When Fe6Co2PdNi3 [P2/m] is calculated with WC, the density of electronic states g(E) within roughly 0.4 eV on either side of the Fermi level is 0.946 states/eV per atom, the spin polarisation near the Fermi level is -42.45 % and the highest spin moment of any atom is 2.628 μB.
When WSTe [F-43m] is calculated with DFT-r2SCAN (remark: doubtful: the cell's symmetry or starting geometry may have kept it from a lower structure), the density of electronic states g(E) within roughly 0.4 eV on either side of the Fermi level is 0.641 states/eV per atom.
When a neutral Tl-on-Pd antisite in TlPdF3 [Pm-3m] (40-atom cell) is calculated with mTASK, the density of electronic states g(E) within roughly 0.4 eV on either side of the Fermi level is 0.199 states/eV per atom.
We ran DFT-PBEsol on Sc substituting for Hf in Hf3Zr3CoSb2 [P-62m] (16.7% Sc) and found that its density of electronic states g(E) within roughly 0.4 eV on either side of the Fermi level is 0.867 states/eV per atom.
We ran DFT-PBEsol on a neutral interstitial C atom in Am [No. 139] (32-atom cell) and found that its density of electronic states g(E) within roughly 0.4 eV on either side of the Fermi level is 2.102 states/eV per atom, its spin polarisation near the Fermi level is 0.16 %, its net spin magnetisation per cell is 0.384 μB and its highest spin moment of any atom is 6.123 μB.
When Pd3InSn2 [No. 12] is calculated with DFT-PBEsol, the density of electronic states g(E) within roughly 0.4 eV on either side of the Fermi level is 0.441 states/eV per atom.
We ran HISS on Hf2ZrNb2S10 [P3m1] and found that its density of electronic states g(E) within roughly 0.4 eV on either side of the Fermi level is 0.239 states/eV per atom.
When a neutral Al vacancy defect in Hf3RhCo2Al3 [No. 157] (27-atom cell) is calculated with HISS, the density of electronic states g(E) within roughly 0.4 eV on either side of the Fermi level is 0.345 states/eV per atom.
We ran DFT-r2SCAN on Sc7BiTe2Se2 [No. 1] (middle pair) and found that its density of electronic states g(E) within roughly 0.4 eV on either side of the Fermi level is 0.819 states/eV per atom.
We ran DFT-PBEsol on a neutral vanadium antisite on the Se site (7-fold site) in V4SbSe8 [No. 119] (26-atom cell) (remark: doubtful: a label or description may not fit the structure that was computed) and found that its density of electronic states g(E) within roughly 0.4 eV on either side of the Fermi level is 0.718 states/eV per atom, its spin polarisation near the Fermi level is -0.52 %, its net spin magnetisation per cell is 7.232 μB and its highest spin moment of any atom is 1.299 μB.
When a neutral N vacancy defect (next to 3 W and 3 Zr) in ZrNbW2N4 [No. 187] (32-atom cell) is calculated with DFT-PBEsol, the density of electronic states g(E) within roughly 0.4 eV on either side of the Fermi level is 0.340 states/eV per atom.
When a Zn-on-In substitution (site 2 of 4) in AuInSn [No. 8] (1 in 12) is calculated with HISS, the density of electronic states g(E) within roughly 0.4 eV on either side of the Fermi level is 0.302 states/eV per atom.
We ran optB86b-vdW on ReNi4 [No. 87] and found that its density of electronic states g(E) within roughly 0.4 eV on either side of the Fermi level is 0.884 states/eV per atom.
We ran DFT-HSE06 on F substituting for N (next to 4 Hf and 2 W) in HfW3N2 [P4mm] (1 in 8) and found that its density of electronic states g(E) within roughly 0.4 eV on either side of the Fermi level is 0.300 states/eV per atom.
We ran DFT-HSE06 on a neutral Ag vacancy in Mg9AgIn2 [P4/mmm] (48-atom cell) and found that its density of electronic states g(E) within roughly 0.4 eV on either side of the Fermi level is 0.363 states/eV per atom.
When a neutral W vacancy defect in W2Al5 [No. 127] (42-atom cell) is calculated with DFT-r2SCAN, the density of electronic states g(E) within roughly 0.4 eV on either side of the Fermi level is 0.400 states/eV per atom.
When an As-on-O substitution (site 2 of 3) in WPO5 [No. 15] (1 in 20) is calculated with DFT-PBEsol, the density of electronic states g(E) within roughly 0.4 eV on either side of the Fermi level is 0.371 states/eV per atom.
When a S-on-N substitution in V3PdN [No. 166] (1 in 7) is calculated with DFT-r2SCAN, the density of electronic states g(E) within roughly 0.4 eV on either side of the Fermi level is 0.942 states/eV per atom.
We ran WC on Ni3ZnSi2 [No. 191] and found that its density of electronic states g(E) within roughly 0.4 eV on either side of the Fermi level is 0.421 states/eV per atom.
We ran DFT-r2SCAN on a Pb-on-Sn substitution in MnPd2Sn [No. 225] (1 in 8) and found that its density of electronic states g(E) within roughly 0.4 eV on either side of the Fermi level is 0.389 states/eV per atom, its spin polarisation near the Fermi level is -12.20 %, its net spin magnetisation per cell is 35.24 μB and its highest spin moment of any atom is 4.316 μB.
When an In-on-Si substitution in LaCu2GeSi [No. 107] (1 in 5) is calculated with optPBE-vdW, the density of electronic states g(E) within roughly 0.4 eV on either side of the Fermi level is 0.327 states/eV per atom.
We ran DFT-HSE06 on Ti8Nb2CrSb5 [No. 5] and found that its density of electronic states g(E) within roughly 0.4 eV on either side of the Fermi level is 0.557 states/eV per atom.
When LaNpAu4Ge4 [No. 65] is calculated with PBEsol+SOC, the density of electronic states g(E) within roughly 0.4 eV on either side of the Fermi level is 0.971 states/eV per atom.
When a Cd-on-Zn substitution (8-fold site) in Ca2Ag4Zn3Al [No. 21] (1 in 9) is calculated with r2SCAN+SOC (remark: doubtful), the density of electronic states g(E) within roughly 0.4 eV on either side of the Fermi level is 0.398 states/eV per atom.